First-principles data

* Cd2Zn3O5 (R-3m): hybrid DFT (HSE06) calculated widest gap in the density of states around E_F 1.690 eV, calculated HOMO-LUMO gap 1.690 eV [lab value: Cd0.4Zn0.6O (alloy, wurtzite, P63mc): optical gap 2.95 eV (direct, electrodeposited polycrystalline film, optical transmission)]